Simulation summary

orthorhombic magnesium cobalt arsenide MgCoAs [No. 62] by HISS → near-Fermi-level density of states (DOS, window half-width ≈ 0.4 eV) 0.416 states/eV per atom
tetragonal intermetallic RhPtNiAl3 [No. 99], point defect Cd_Al (next to 6 Al, 4 Pt and 4 Rh), site fraction 1/12 by DFT (LDA) → near-Fermi-level density of states (DOS, window half-width ≈ 0.4 eV) 0.378 states/eV per atom
trigonal TaSn4S7Se3 [No. 156], point defect In_Sn (site 3 of 4), site fraction 1/12 by mBEEF → near-Fermi-level density of states (DOS, window half-width ≈ 0.4 eV) 0.215 states/eV per atom
eta-carbide Nb3Cr3C, point defect W_Nb, site fraction 1/12 by BEEF-vdW → near-Fermi-level density of states (DOS, window half-width ≈ 0.4 eV) 0.884 states/eV per atom
orthorhombic titanium molybdenum silicide Ti3MoSi4 [No. 47], point defect C_i^0, calculated in a cell of 32 atoms by DFT (r2SCAN) → near-Fermi-level density of states (DOS, window half-width ≈ 0.4 eV) 0.546 states/eV per atom
trigonal tantalum tungsten molybdenum nitride Ta2WMo5N8 [No. 156], vanadium atom occupying a Mo lattice site (site 4 of 5), dopant: V, 6.67% by HSE12 → near-Fermi-level density of states (DOS, window half-width ≈ 0.4 eV) 0.253 states/eV per atom
Heusler NbRu2Al, point defect Mn_Nb, site fraction 1/8 by rVV10 → near-Fermi-level density of states (DOS, window half-width ≈ 0.4 eV) 0.181 states/eV per atom, spin polarization ratio near the Fermi energy 32.00 %, net spin magnetisation per cell 2.051 Bohr magnetons, largest local magnetic moment (spin contribution) 2.539 Bohr magnetons
tetragonal intermetallic Au6In [No. 123], point defect Cd_In, site fraction 1/4 by MS0 (remark: doubtful: the k-mesh, or the interpolation on it, may be too coarse) → near-Fermi-level density of states (DOS, window half-width ≈ 0.4 eV) 0.313 states/eV per atom